DFT results

Al3Ga2Mg3Pd in P31m, no. 157, neutral vacancy on the Ga sublattice (VGa), 27-site supercell by WC => electronic DOS in a window of about ±0.4 eV centered on the Fermi energy 0.368 states/eV per atom
FeSSe in P213, no. 198, neutral H interstitial (H_i), 24-site supercell by rMS-RPBEl => computed maximum bandgap in the neighbourhood of the Fermi energy 0.393 eV, computed HOMO-LUMO gap 0.000 eV
Nb7V in I4/mmm, no. 139, substitutional Cr impurity at the vanadium site (Cr_V), 1-in-4 replacement by DFT (r2SCAN) => electronic DOS in a window of about ±0.4 eV centered on the Fermi energy 1.384 states/eV per atom
CFeGaLa2 in P4/mmm, no. 123 by vdW-DF-C09 => net magnetization 0.1 μ_B/atom
MgO8Pt3 in R-3m, no. 166, two-dimensional (2D) nanosheet, number of layers: 2 by r²SCAN+D3(BJ) => cleavage energy 0.5 J m-2
S10Sn3V2 in C2/m, no. 12, two-dimensional (2D) nanosheet, number of layers: 2 by DFT (r2SCAN) => computed bandgap 0.2 eV
ordered Sn0.4Ge0.2Si0.4 in P-1, no. 2, substitutional As impurity at the Ge site (AsGe), 1-in-6 replacement by hybrid DFT (HSE06) => computed HOMO-LUMO gap 0.000 eV
SrMg2Y in P4/mmm, neutral Y-on-Sr antisite, 32-atom cell by DFT (LDA) => electronic DOS in a window of about ±0.4 eV centered on the Fermi energy 1.017 states/eV per atom